Q: What does HSE06 give for W on Ga's site near the interface of amorphous Al2O3 on β-Ga2O3(-201) (0.3 Å into the β-Ga2O3 from interface 1) (remark: one site in one model; one charge is only metastable)?
A: The (+1/0) defect level above EV of β-Ga₂O₃ is 4.71 eV.

Task: estimate the r²SCAN result for the Si_La-V_O complex in hexagonal La₂O₃ (+1 charge state, O site with coordination number 4, point group C1, pseudo-Cs).
Answer: mean separation of the defect's silicon atom from 3 neighbouring oxygen atoms 1.718 Å and net μ_spin 0 μB

Task: estimate the binary-encounter-Bethe (BEB) theory on G0W0 levels//ωB97X-D3(BJ) result for gaseous Sb(SiMe3)2 (name: bis(trimethylsilyl)antimony) (remark: not checked against measurements).
Answer: energy of the electron-impact ionisation cross-section maximum 62 eV

Task: estimate the PBEsol ΔSCF on r²SCAN+rVV10 geometries result for an O atom (bonded to C; O-C 1.14 Å; one of 2 alike) of intact adsorbed Co2(CO)8 on clean Cu(111) surface (adsorbed at an areal density of 1.14/nm²) (remark: not checked against measurements; at best metastable, as a reacted form is lower; a charge-transfer final state, so the main line may lie higher).
Answer: ΔEB(O 1s) + Φ(adsorbate-free surface), relative to the average over 6 O bonded to C in gaseous Co₂(CO)₈ -1.79 eV

Task: estimate the r²SCAN ΔSCF on HSE06 geometries result for a Ga atom (bonded to 3 O at 1.81 to 1.91 Å and 1 Ga at 2.44 Å; 2.2 Å from the defect's centre; 6.6 Å into the amorphous InGa3Zn2O8 from the other interface) at an O vacancy with added 2 H (charge +2; 5.9 Å into the amorphous InGa3Zn2O8 from the interface) in a stack of amorphous HfO2 on amorphous InGa3Zn2O8 (remark: atoms' shifts narrowly missed their lab check; one small model of the interface; includes a wider rearrangement of the stack; atoms move off their sites; the passivant doesn't stay bonded at the defect).
Answer: Ga 2p binding energy shift with respect to the same atom without the defect -0.24 eV

Task: estimate the r²SCAN on r²SCAN+rVV10 geometries result for intact adsorbed GaMe3 on amorphous Si2N2O with 1.7 NH2, 3.4 OH and 3.4 NH per nm² (coverage 0.85 per nm²) (remark: one small patch, and a learned potential made the glass; the surface is metastable, as it has a lower form).
Answer: adsorbate-induced vacuum level shift relative to the adsorbate-free surface 0.38 eV

Task: estimate the PBEsol result for the band of the Mo-N stretch of N bonded to two C and Mo (mixed with the skeletal bend at Mo bonded to four N; the higher in wavenumber of 2 such; one mode per cell) at the reacting site after the step N-H* + Mo(NtBu)2(NMe2)2 → N-Mo(NtBu)2(NMe2)* + HNMe2 on β-Si₃N₄(0001) with surface densities of 6.0 nm⁻² for NH₂ and 6.0 nm⁻² for NH (simulation cell of 1.5 nm²) (remark: not checked against measurements; the product may have lower forms; rough, from few k-points).
Answer: integrated IR absorption intensity per cell, summed over both in-plane polarisations 100 km/mol

Q: What does HISS + transition-state theory with a kT/h prefactor give for an O vacancy near where Al₂O₃ meets the cation-terminated (001) face of In₀.₅Ga₀.₅As (0.0 Å into the amorphous Al2O3 from interface 2, the lower cation-terminated (001) face of In0.5Ga0.5As against Al2O3, total charge +1, reaction: H in the O vacancy → the vacancy + H on a nearby anion) (remark: one path at one site in one model; the products have a lower arrangement; not checked against measurements)?
A: The log10 k_−1 (k_−1 in s⁻¹, reverse step, ZPE-corrected) at 125 °C is 3.6 and the log10 k_−1 (k_−1 in s⁻¹, reverse step, ZPE-corrected) at 400 °C is 7.6.

Q: What does r²SCAN on HSE06 geometries give for the Mg_Al-Ti_Al complex in wurtzite AlN (charge -1, spin 1/2, about Cs symmetry, nucleus: Mg with 4 N at 2.01 to 2.07 Å, part of the defect, 3.0 Å from the atom with the most spin)?
A: The ²⁵Mg nuclear quadrupole coupling constant is 6.31 MHz and the spin density integrated over the atom's Voronoi cell is 0.003 electrons.

Q: What does r²SCAN give for P substituting for B at the core of the P-core 30° Shockley partial of B1 P1 (F-43m) (Burgers vector 1/6⟨112⟩, line along ⟨110⟩, glide plane (111), core structure: glide set, with its core atoms paired along the line, one defect per 12.8 Å of line)?
A: The distance between phosphorus and its closest atom in the bulk, charge +2 is 2.16 Å and the Lowdin charge of P, bulk defect in charge state +2 is 0.34 e.

Task: estimate the r²SCAN with half a core hole result for an O atom (neighbours Ga at 1.80 Å (which has 4 O), Ga at 1.96 Å (5 O), Ga at 1.98 Å (5 O)) in Ga₂O₃ in the amorphous phase (lower-energy rearrangement of defect-free quenched sample 7, with a broadening of 1 eV, photon energies calibrated to the peak measured for ZnO) (remark: such values missed their lab check; a learned potential made the glass).
Answer: photon energy at which the O K-edge absorption cross section first reaches 0.25 Mb 533.07 eV, center of mass of the O K-edge XAS spectrum between 528 and 548 eV 539.26 eV, energy of the 1st of 2 peaks in the oxygen K-edge X-ray absorption spectrum 535.4 eV and energy of the 2nd of 2 peaks in the O K-edge XANES 542.8 eV

Q: What does HSE06 give for In on Ga's site next to a vacancy of N in wurtzite GaN (P63mc) (charge +2, spin 1/2, about Cs symmetry, nucleus: Ga with 4 N at 1.92 to 1.99 Å, 6.33 Å from the atom with the most spin, mean of 2 alike) (remark: rough, as it's sensitive to the k-mesh; the isotropic part lacks core polarization)?
A: The smallest-magnitude principal value of the ⁶⁹Ga hyperfine tensor is 13.7 MHz, the intermediate-magnitude principal value of the ⁶⁹Ga hyperfine tensor is 14.0 MHz and the ⁶⁹Ga A-tensor eigenvalue of largest magnitude is 16.7 MHz.

Task: estimate the PBEsol on rescaled r²SCAN geometries result for a free-standing 0.58 nm diameter [100] nanowire of PtAl2 (Fm-3m) (9 atoms per repeat, as Al6Pt3).
Answer: electronic DOS per atom at the Fermi energy (smearing applied, Fermi energy in the bandgap) 0.0033 states/(eV atom)

Q: What does PBEsol give for a single H adatom on Zr(0001)?
A: The shortest distance to an Zr atom at the transition state of the lowest-barrier hop is 2.04 Å, the height above the topmost atom of the clean surface at the saddle point of the lowest-barrier hop is 1.25 Å and the abs(ms) of the adatom from Hirshfeld partitioning, saddle point of the lowest-barrier hop is 0.00 μB.

Q: What does r²SCAN with a full core hole give for an O atom (neighbours In at 2.08 Å (which has 5 O), In at 2.11 Å (5 O), In at 2.18 Å (6 O); 2.24 Å from the defect) at an O vacancy (charge +2; the missing O was bonded to 3 In; nearest metals In at 2.2 Å, In at 2.3 Å, In at 2.5 Å, In at 3.4 Å and In at 3.4 Å) in amorphous indium gallium oxide with an atomic In:Ga ratio of 2:1 (remark: such values missed their lab check; a learned potential made the glass)?
A: The O K-edge XAS onset shift vs. the same atom in the defect-free structure is -0.07 eV and the E_centroid(with defect) − E_centroid(without defect) for the same atom's O K-edge absorption is 0.43 eV.

Task: estimate the r²SCAN result for planar-constrained hexagonal h-AlN with 12.5% of the cations replaced by Zn and 4.17% by W (0 GPa, Al₄₀Zn₆W₂N₄₈ quasirandom supercell, single configuration) (remark: not checked against measurements).
Answer: total energy difference with respect to the wurtzite phase 199.7 meV per formula unit

Q: What does r²SCAN-D4/SMD//B3LYP-D4 give for the aqueous oxidation of the Si-Si bond of SiF3-SiH2OH (a cluster model of silicon) by HO2⁻ (3 further explicit waters, etchant at 1 mol/L, an alternative to the lowest path found, multistep oxidation) (remark: this method missed its lab check)?
A: The free energy of activation ΔG_act (25 °C, max. rise from reactants or any prior minimum) is 51.7 kJ mol⁻¹.

Task: estimate the HSE06 ΔSCF on r²SCAN geometries result for an O atom (of a hydroxyl; neighbours Zn at 1.93 Å (which has 6 O), Zn at 2.02 Å (5 O); H at 0.967 Å; 0.97 Å from the defect) at interstitial H (charge -1; as a hydroxyl; nearest metals Zn at 2.3 Å, Zn at 2.4 Å, Zn at 2.6 Å, Ga at 2.8 Å and Ga at 3.5 Å) in amorphous In-Ga-Zn oxide (In:Ga:Zn = 1:2:1) (remark: a learned potential made the glass; metals trap two of the electrons, and in HSE06 such forms are almost never as stable as charge +1; includes a lasting rearrangement of the glass; without the cell's charged background, about 0.2 eV higher per unit of positive charge).
Answer: oxygen 1s core-level binding energy minus its mean value in the film without defects 0.78 eV

Q: What does r²SCAN give for a Zn atom (bonded to 4 O; 2.58 Å from the defect) at interstitial H (charge +1; as a hydroxyl; nearest metals Zn at 2.4 Å, Zn at 2.4 Å, Zn at 2.6 Å, Zn at 2.6 Å and In at 2.6 Å) in amorphous In-Zn oxide (In:Zn = 1:3) (remark: not checked against measurements; a learned potential made the glass; without the cell's charged background, about 0.2 eV higher per unit of positive charge; with the core hole its sign may differ)?
A: The initial-state contribution to the Zn 1s binding energy shift from the average over Zn atoms in the defect-free film is 0.17 eV and the Zn 1s binding energy shift without final-state effects, relative to the same atom in the absence of the defect is 0.01 eV.

Task: estimate the HSE06 on r²SCAN geometries result for an O atom (bonded to 2 Ga and 1 Zn; 3.40 Å from the defect) at an O vacancy holding one H (charge +1; as H on metal; the missing O was bonded to 2 Ga and 1 Zn; nearest metals Ga at 1.7 Å, Zn at 1.8 Å, Ga at 3.0 Å, Zn at 3.3 Å and Ga at 3.5 Å) in amorphous gallium zinc oxide with an atomic Ga:Zn ratio of 2:1 (remark: such values missed their lab check; a learned potential made the glass).
Answer: ¹⁷O quadrupole coupling constant (C_Q) 5.82 MHz

Q: What does DD-PBE0 on HSE06 geometries give for Hf on Y's site in cubic Y2O3 (Ia-3) (charge 0, spin 1/2, on the Y site with 6 O at a mean 2.28 Å, about C1 symmetry, nucleus: Y with 6 O at 2.27 to 2.36 Å, 3.82 Å from the atom with the most spin)?
A: The spin density integrated over the atom's Voronoi cell is 0.120 electrons.

Q: What does r²SCAN+rVV10 give for the etch step (*Si)GeBr3 + Br2(g) → *SiBr + GeBr4(g) (Br2 breaking the last Ge-Si back bond) on H-Si(111) surface with each top Si atom singly terminated (in-plane cell area of 1.15 nm²)?
A: The length of the new silicon–bromine bond in the reaction product is 2.26 Å.

Task: estimate the B2GP-PLYP-D3(BJ)//ωB97X-D3(BJ) result for the VCl₂(NiPr₂) + Cl channel of gas-phase VCl₃(NiPr₂) dissociation (remark: not checked against measurements; spin-contaminated).
Answer: bond dissociation energy D_0 2.69 eV

Task: estimate the HSE06 result for an N atom (bonded to 4 Si at 1.75 to 1.93 Å; 2.1 Å from the defect's centre; 4.2 Å into the amorphous Si3N4 from the interface at the N face (000-1) of GaN) at an N vacancy (charge +1; 4.0 Å into the amorphous Si3N4 from the interface at the N face (000-1) of GaN) in a stack of Si₃N₄/GaN (polar faces) (remark: one small model of the interface).
Answer: IAO-derived net atomic charge q(N) in the ground state -1.02 e

Task: estimate the HISS result for a substitutional nitrogen impurity (N_O) in an amorphous oxide of Ga and Zn in the atomic ratio 1:5 (O site, first-shell Zn at 1.85, 1.94, 2.02 and 2.44 Å in the undefected cell) (remark: a learned potential made the glass; not checked against measurements, and a related check on crystals missed; one site in one model; includes a lasting rearrangement of the glass).
Answer: transition level (+/−) below Ec 1.07 eV

Q: What does LDA on r²SCAN+rVV10 geometries give for a freestanding (112)-oriented tetragonal ZrO₂ (P42/nmc) thin film with a thickness of 8 cation layers (planes indexed using lattice constants 3.6, 3.6, 5.2 Å, surface oxygen replaced by NH, 3 on each face of the 37 Å² cell) (remark: not checked against measurements; the bare film is only metastable)?
A: The substitution energy relative to the clean slab, per O replaced by NH, with NH₃ as reactant and H₂O as by-product (negative if exothermic) is 0.802 eV.

Q: What does rev-vdW-DF2 give for Ni(CH2CHCH2)Cp adsorbed on Al-terminated Ni2Al3(10-11) (remark: this method missed its lab check)?
A: The E_f relative to CpNi(allyl)(g) is -1.16 eV and the formation energy relative to Ni(s), CH₄(g) and H₂(g) is 8.65 eV.

Q: What does PBEsol on r²SCAN geometries give for the Re_Mo defect in molybdenum carbide (MoC) (P-6m2) (Δμi ≤ 0 and vacancy E_f ≥ 0 as the only bounds on the rich limits, no limits from other compounds) (remark: not checked against measurements)?
A: The defect formation energy of dissolved Re, Mo-rich chemical potentials, bulk Re reference is 0.01 eV and the defect formation energy of dissolved Re, C-rich chemical potentials, bulk Re reference is -0.44 eV.

Q: What does r²SCAN+rVV10 on rev-vdW-DF2 geometries give for an ordered monolayer of the amine C10H6F17N (R-NH2 → RNH2*, R = 1H,1H,2H,2H-perfluorodecyl) on bare Ag(111) surface (remark: not checked against measurements; a small difference, which magnifies errors)?
A: The energy change per molecule added on taking the packing density from 2.32 to 2.78 per nm² (negative if energy is released) is -1.7 eV and the energy change per molecule added on taking the packing density from 2.78 to 3.47 per nm² (negative if energy is released) is -1.1 eV.

Task: estimate the HSE06 at r²SCAN's lattice result for B on C's site next to N on C's site in C (Fd-3m) (charge -1, Cs symmetry).
Answer: mean separation of the defect's nitrogen atom from 2 neighbouring carbon atoms 1.447 Å and B–N bond length at the defect 1.517 Å

Q: What does PBEsol give for a 6-atom Al cluster on bare C54-TiSi₂(001) (no chemical reaction with the support) (remark: the same calculation in r2SCAN+rVV10 missed its lab check; a larger cell may hold a lower, longer shape; the thin slab distorts; the surface is metastable, as it has a lower form)?
A: The energy difference between heaped or upright and flat-lying structures (former minus latter) is 0.24 eV.

Task: estimate the RPBE on r²SCAN geometries result for Sn migration by the vacancy mechanism in ScAl (Pm-3m) (on Al's site, paired with a vacancy of Al, rich limits set by the pure elements or spontaneous vacancies, ignoring other compounds) (remark: the same calculation in r2SCAN missed its lab check; the whole cell distorts, so it may depend on the cell's size; an upper bound; diffusion in real samples may be far faster).
Answer: activation energy of diffusion with equilibrium vacancies, Sc-rich 2.58 eV and activation energy of diffusion with equilibrium vacancies, Al-rich 3.45 eV